- LiNi2Cu3 [Pmma]: r2SCAN+rVV10 mass density 7.85 g/cm3, decomposition energy ΔE$_{d}$ (compound minus competing phases) 42 meV atom⁻¹, atomization energy per atom 3.93 eV atom⁻¹, electronic density of states at the Fermi level N(E$_{F}$) 0.62 per eV per atom
- Sc$_{7}$Mo$_{12}$TcO$_{48}$ [P1]: r2SCAN (remark: the magnetic order is undecided) maximum local magnetic moment 1.14 Bohr magnetons, spontaneous magnetization 0.02 T, energetic preference for ferromagnetism over the lowest-lying alternative ordering 0.0 meV per magnetic atom